- SiO2 on (11-20)-oriented SiC (4H polytype), Si atom (bonded to 2 O at 1.58 to 1.59 Å and 1 C at 1.79 Å; 1.8 Å from the defect's centre; 0.5 Å into the amorphous SiO2 from the interface) at an O vacancy (charge +2; 2.0 Å into the amorphous SiO2 from the interface) in a stack: HSE06 (remark: one small model of the interface; atoms move off their sites) silicon partial atomic charge (IAO scheme, ground state) 1.62 e
- GaN capped with Si3N4 on its polar surfaces, Si atom (bonded to 3 N at 1.64 to 1.71 Å; 1.9 Å from the defect's centre; 4.5 Å into the amorphous Si3N4 from the interface at the N face (000-1) of GaN) at an N vacancy (charge +3; 5.3 Å into the amorphous Si3N4 from the interface at the N face (000-1) of GaN) in a stack: HSE06 (remark: one small model of the interface; includes a wider rearrangement of the stack) silicon partial atomic charge (IAO scheme, ground state) 1.51 e
- SiO2 on Si(001) (model 3), Si atom (bonded to 2 O at 1.62 to 1.65 Å and 2 Si at 2.31 to 2.32 Å; bonded to the added O; 2.5 Å into the Si from the interface) at a regular Si-Si bond with added O (charge 0; 1.5 Å into the Si from the interface) in a stack: HSE06 (remark: one small model of the interface) silicon partial atomic charge (IAO scheme, ground state) 1.05 e
- (100)-oriented orthorhombic HfO2 on amorphous SiO2, Si atom (bonded to 4 O at 1.60 to 1.67 Å; 2.3 Å from the defect's centre; 1.7 Å into the amorphous SiO2 from the interface) at interstitial H (charge +1; 1.4 Å into the amorphous SiO2 from the interface) in a stack: HSE06 (remark: one small model of the interface) silicon partial atomic charge (IAO scheme, ground state) 1.82 e
- Si3N4 capped with SiO2, Si atom (bonded to 3 N at 1.82 to 1.93 Å; 5.5 Å from the defect's centre; 2.1 Å into the amorphous Si3N4 from the interface) at a Si dangling bond (backed by three N) with Al in place of the Si (charge -3; spin moment 1 μB; 2.1 Å into the amorphous Si3N4 from the interface) in a stack: HSE06 (remark: one small model of the interface) silicon partial atomic charge (IAO scheme, ground state) 0.65 e
- a-Hf0.5Zr0.5O2/a-SiO2 stack, Si atom (bonded to 3 O at 1.63 to 1.68 Å and 1 Si at 2.58 Å; 1.4 Å from the defect's centre; 2.0 Å into the amorphous SiO2 from the interface) at an O vacancy (charge 0; 3.1 Å into the amorphous SiO2 from the interface) in a stack: HSE06 (remark: one small model of the interface) silicon partial atomic charge (IAO scheme, ground state) 1.32 e
- epi-Si0.5Ge0.5 on (001) Si with no strain relaxation, Si atom (bonded to 2 Si at 2.36 to 2.49 Å and 1 Ge at 2.40 Å; 2.0 Å from the defect's centre; 2.1 Å into the Si0.5Ge0.5 from the interface) at a Ge vacancy (charge 0; 3.5 Å into the Si0.5Ge0.5 from the interface) in a stack: HSE06 (remark: one small model of the interface) silicon partial atomic charge (IAO scheme, ground state) 0.01 e
- Si4O5N2 on Si(001), Si atom (bonded to 1 P at 2.29 Å and 3 Si at 2.32 to 2.34 Å; bonded to the added P; 2.3 Å into the Si from the interface) at a Si dangling bond (backed by three Si, a model of the Pb1 centre) with P in place of the Si (charge 0; 0.9 Å into the Si from the interface) in a stack: HSE06 (remark: one small model of the interface) silicon partial atomic charge (IAO scheme, ground state) 0.02 e
- HfO2/SiO2 on (001) Si0.75Ge0.25 coherently strained to silicon, Si atom (bonded to 1 H at 1.46 Å and 3 O at 1.63 Å; bonded to the added H; 2.1 Å into the amorphous SiO2 from the Si0.75Ge0.25/SiO2 interface at the channel's lower face) at interstitial H (charge -1; 2.0 Å into the amorphous SiO2 from the Si0.75Ge0.25/SiO2 interface at the channel's lower face) in a stack: HSE06 (remark: one small model of the interface; the alloy is an ordered stand-in; atoms move off their sites) silicon partial atomic charge (IAO scheme, ground state) 1.55 e
- a-SiO2/a-InGaZnO4 stack, Si atom (bonded to 4 O at 1.57 to 1.77 Å; 2.8 Å from the defect's centre; 4.6 Å into the amorphous SiO2 from the interface) at an O vacancy (charge +2; 3.2 Å into the amorphous SiO2 from the interface) in a stack: HSE06 (remark: one small model of the interface; includes a wider rearrangement of the stack; atoms move off their sites) silicon partial atomic charge (IAO scheme, ground state) 1.84 e